Simulation summary

cubic potassium cadmium fluoride (space group Pm-3m) / DD-r2SCANH / calculated direct band gap: 10.04 eV / median optical excitation energy: 19.68 eV
NaPbCoH6 (space group F-43m) / HSE / calculated direct band gap: 3.025 eV